Computed values

With PBEsol + non-self-consistent spin-orbit coupling on rescaled r2SCAN geometries, we obtain for a free-standing 3.15 nm thick (100) film of PtAl2 (space group Fm-3m) (21 atomic layers, both faces Al-terminated, 300 K, current along [001]) (remark: not checked against measurements) a ballistic electrical conductance per unit transverse length of 26.5 G₀/nm, an area-normalized ballistic conductance of 0.653 ×10¹⁵ S/m², a ballistic conductance per unit area relative to bulk of 0.751 and a conductivity relative to bulk at the same constant relaxation time of 0.615.